Task: estimate the r²SCAN+rVV10 result for Bi<sub>2</sub>PdHfSe<sub>6</sub> (#1).
Answer: formation energy from the elements -0.65 eV/atom

Q: What does DFT-r2SCAN give for Fe<sub>5</sub>N (#187)?
A: The formation energy from the elements is 0.13 eV/atom.

Task: estimate the r²SCAN+rVV10 result for Cr4SeS5 (Iba2).
Answer: formation energy from the elements -0.94 eV/atom

Q: What does r²SCAN+rVV10 give for Hf<sub>2</sub>CO<sub>2</sub> (#2)?
A: The formation energy from the elements is -2.61 eV/atom.

Q: What does DFT-r2SCAN give for WRh (Pmma) (no spin)?
A: The formation energy from the elements is -0.14 eV/atom.

Measurements on RuTe2 (Pa-3) find a formation enthalpy of -179 kJ/mol (pyrite type, 298 K).
Q: What does DFT-r2SCAN give for cubic ruthenium ditelluride?
A: The formation energy from the elements is -0.39 eV/atom.

Task: estimate the DFT-r2SCAN result for Li<sub>2</sub>BiIO<sub>5</sub> (#1).
Answer: formation energy from the elements -1.27 eV/atom

Q: What does r²SCAN+U give for NaFeOF2 (P63/mmc)?
A: The formation energy from the elements is -2.46 eV/atom.

Task: estimate the DFT-r2SCAN result for Ba<sub>3</sub>Zn<sub>3</sub>Bi<sub>4</sub> (#52).
Answer: formation energy from the elements -0.65 eV/atom

Q: What does DFT-r2SCAN give for CuIn<sub>2</sub>GeO<sub>6</sub> (#33)?
A: The formation energy from the elements is -1.46 eV/atom.

Task: estimate the DFT-r2SCAN result for MoRu3 (P-6m2).
Answer: formation energy from the elements 0.06 eV/atom

Q: What does DFT-r2SCAN give for Th<sub>2</sub>ScCPO<sub>2</sub> (#160)?
A: The formation energy from the elements is -2.32 eV/atom.

Q: What does DFT-r2SCAN give for TiV (#221)?
A: The formation energy from the elements is -0.10 eV/atom.

Task: estimate the DFT-r2SCAN result for Mg2MnWN4 (I4/mmm).
Answer: formation energy from the elements -0.76 eV/atom

Q: What does DFT-r2SCAN give for Ni<sub>2</sub>N (dinickel nitride) (#123)?
A: The formation energy from the elements is 0.09 eV/atom.

Q: What does r²SCAN+rVV10 give for MoNi2ZnP3 (P3)?
A: The formation energy from the elements is -0.44 eV/atom.

Task: estimate the revTPSS result for Sc<sub>3</sub>Ir<sub>3</sub>SiP<sub>2</sub> (#189).
Answer: formation energy from the elements -1.29 eV/atom

Task: estimate the DFT-r2SCAN result for MnFeSi<sub>5</sub> (#6).
Answer: formation energy from the elements -0.15 eV/atom

Q: What does DFT-r2SCAN give for InTi<sub>4</sub>N<sub>5</sub> (#5)?
A: The formation energy from the elements is -1.56 eV/atom.

Task: estimate the DFT-r2SCAN result for Cu<sub>3</sub>Ti<sub>2</sub>TaO<sub>8</sub> (#5).
Answer: formation energy from the elements -2.24 eV/atom

Task: estimate the DFT-r2SCAN result for Mg2Zn2SiN4 (Pbca).
Answer: formation energy from the elements -0.74 eV/atom

Q: What does DFT-r2SCAN give for InSi<sub>3</sub>N<sub>5</sub> (#33)?
A: The formation energy from the elements is -0.99 eV/atom.

Q: What does r²SCAN+U give for CaFeScO<sub>4</sub> (#62)?
A: The formation energy from the elements is -2.97 eV/atom.

Task: estimate the DFT-r2SCAN result for Ti3Nb2Sb (P-3m1).
Answer: formation energy from the elements -0.25 eV/atom

Q: What does r²SCAN+rVV10 give for TiTa3S6 (P6322)?
A: The formation energy from the elements is -1.43 eV/atom.

Task: estimate the DFT-r2SCAN result for Ba<sub>2</sub>SmMgN<sub>3</sub> (#12).
Answer: formation energy from the elements -0.84 eV/atom

Q: What does DFT-r2SCAN give for CuCoCr3Te6 (P312)?
A: The formation energy from the elements is -0.26 eV/atom.

Task: estimate the DFT-r2SCAN result for Cs<sub>12</sub>BaI<sub>14</sub> (#148).
Answer: formation energy from the elements -1.80 eV/atom

Task: estimate the r²SCAN+U result for Cu5I2O12 (C2/m).
Answer: formation energy from the elements -0.54 eV/atom

Task: estimate the DFT-r2SCAN result for Gd<sub>2</sub>Ni<sub>2</sub>O<sub>5</sub> (#11).
Answer: formation energy from the elements -2.50 eV/atom

Q: What does r²SCAN+rVV10 give for LaGa<sub>2</sub>P<sub>3</sub> (#6) (non-spin-polarized)?
A: The formation energy from the elements is -0.89 eV/atom.

Task: estimate the DFT-r2SCAN result for Be<sub>3</sub>In<sub>2</sub>O<sub>4</sub> (#35).
Answer: formation energy from the elements -2.28 eV/atom